DFT results

Calculations on a platinum interstitial (Pt_{i}) in β-molybdenum disilicide (P6_222) with DD-RSH-CAM (remark: a lower state may be missing; this method missed its lab check) yield a sole stable charge state of 0.00 e.

Calculations on substitutional nitrogen on the arsenic site (NAs) in Al4Sb3As (P-43m) (alloy with an ordered atomic arrangement) with r2SCAN+rVV10 with HSE06 band edges yield a sole stable charge state of 0.00 e.

With r2SCAN+rVV10 with HSE06 band edges, we obtain for substitutional calcium on the cadmium site (CaCd) in wurtzite cadmium sulfide a sole stable charge state of 0.00 e.

With DD-RSH-CAM, we obtain for substitutional scandium on the aluminum site (ScAl) in luzonite Ga3AlAs4 (alloy with an ordered atomic arrangement) a sole stable charge state of 0.00 e.

With r2SCAN with HSE06 band edges, we obtain for Er on In's site in InAlP2 (P-4m2) a sole stable charge state of 0.00 e.

Calculations on Sr on Ca's site in CaF2 (Fm-3m) with r2SCAN with HSE06 band edges yield a sole stable charge state of 0.00 e.

Calculations on Cd on Zn's site in MgZn7Se8 (F-43m) (an ordered alloy, on the 4b site with 4 Se neighbours at a mean 2.47 Å) with HSE yield a sole stable charge state of 0.00 e.

With r2SCAN with HSE06 band edges, we obtain for substitutional nitrogen on the arsenic site (NAs) in Ga7AlAs8 (F-43m) (ordered alloy, 16e site, 1 Al + 3 Ga neighbours at a mean 2.45 Å) a sole stable charge state of 0.00 e.